1. Ag₂LuY₃O₄ (#38): r²SCAN near-Fermi-level density of states (DOS, window half-width ≈ 0.4 eV) 0.177 states/eV per atom, highest Γ-point phonon frequency of the simulation cell 603.9 cm^-1, formation energy referenced to the I4/mmm phases of Y₂AgO₂ and Lu₂AgO₂ 2.098 meV/atom